TiCrN$_2$ in #123
functional: PBEsol
magnetic moment: 0.6 μB per atom

WSSe, sheet, two layers, parallel, S over W
functional: PBE+D3(BJ)
remark: doubtful
ionization energy: 4.3 eV

GaAlAsP in Pmm2, 1 + 1 superlattice
functional: HSE06@PBE
calculated band gap: 1.9 eV

HfVRe in #74
functional: BLYP
density of states within about 0.4 eV of the Fermi level: 0.660 states/eV per atom

Rb$_2$Li$_2$SeS in #25, superlattice with 3/3 periodicity
functional: PBE+D3(BJ)
remark: doubtful: it includes the strain energy of another functional's geometry
formation energy: -1.3 eV per atom

Fe2PtPd in Pmmm
functional: PBE
density of states within about 0.4 eV of the Fermi level: 0.736 states/eV per atom
spin polarisation near the Fermi level: -46.55 %
largest spin moment on one atom: 2.878 μB

WS$_2$, two-dimensional crystal, 2L, θ = 180°, S atop S
functional: rev-vdW-DF2
lattice constant a: 3.169 Å
mean distance to the nearest neighbour: 2.416 Å
height between the outermost atoms: 9.947 Å
spacing of the two layers' centres: 6.790 Å

Zn$_2$C$_2$Co$_3$Ni$_3$ in #166, superlattice with 1/1 periodicity
functional: PBEsol
formation energy: -0.1 eV per atom

CuRh in R-3m, 1 + 1 superlattice
functional: MACE-MPA-0 (machine-learned potential)
volume: 13 Å³ per atom

MnWSi$_2$ in #38
functional: PW91
density of states within about 0.4 eV of the Fermi level: 0.694 states/eV per atom

Co$_2$AgCuSn$_4$ in #10
functional: PBE
density of states within about 0.4 eV of the Fermi level: 0.714 states/eV per atom

Ge2SbBiSe5, sheet, two layers, turned 180°, Se over a deeper Se
functional: r2SCAN+rVV10
binding energy of the two layers: 0.297 J/m²

Ni$_3$Sn$_2$BiSb in #8, superlattice with 1/1 periodicity
functional: PET-OMat-S (machine-learned potential)
shear modulus (Hill average): 36.82 GPa
Young's modulus (Hill average): 97.36 GPa
highest zone-centre vibration of the computed cell: 223.0 cm⁻¹
Poisson's ratio (Hill average): 0.322
longitudinal speed of sound in a polycrystal: 3.893 km/s
transverse speed of sound in a polycrystal: 1.994 km/s

LiSbS$_3$ in #161
functional: PBEsol
electron effective mass: 0.54 electron masses

Sr2ZrSnO6 in P4/mmm
functional: PBE
volume: 14 Å³ per atom

Zn3CdSeSTe2 in P3m1, superlattice, 3/3 stacking
functional: Stillinger-Weber (force field)
volume: 26 Å³ per atom

PbHgTe$_2$, two-dimensional crystal, 2L, θ = 180°, Te atop Te
functional: r2SCAN+D3(BJ)
binding energy of the two layers: 0.145 J/m²

GeSb$_2$Se$_4$, two-dimensional crystal, bilayer, parallel stacking, Se over Ge
functional: rev-vdW-DF2
remark: doubtful
work function: 5.8 eV

PtAu in #65, superlattice with 1/1 periodicity
functional: PBE
density of states within about 0.4 eV of the Fermi level: 0.630 states/eV per atom

VS$_2$, two-dimensional crystal, parallel-stacked bilayer, S on top of S
functional: PBE+D3(BJ)
work function: 5.9 eV

In in #194
functional: r2SCAN
density of states within about 0.4 eV of the Fermi level: 0.445 states/eV per atom

CsSnBrI$_2$ perovskite in #123
functional: PBEsol
shear modulus (Hill average): 8.68 GPa
Young's modulus (Hill average): 22.55 GPa
elastic constant C11: 45.59 GPa
elastic constant C12: 4.46 GPa
elastic constant C13: 5.24 GPa
elastic constant C33: 47.37 GPa

Bi$_2$Se$_2$Te, two-dimensional crystal, 2L, θ = 180°, Se atop Te
functional: HSE06@PBE
calculated smallest direct gap: 1.237 eV

MnFeS2O8 in C2/m, 1 + 1 superlattice
functional: PBE+U
remark: doubtful
electron effective mass: 7.18 electron masses